Task: estimate the r2SCAN+rVV10 result for the etch step *NH + HBr(g) → Br (held as an anion, near the surface but with no covalent bond to it) + *NH-H (HBr splitting its H-Br bond) on GaN(10-10), with one NH2 on each top Ga and one H on each top N (0.99 nm² cell) (remark: the saddle covers only a later part of the step; the saddle may be that of another motion).
Answer: N-H distance at the transition state (a bond that the reaction forms) 1.10 Å and scissile Br–H bond length in the transition structure 2.14 Å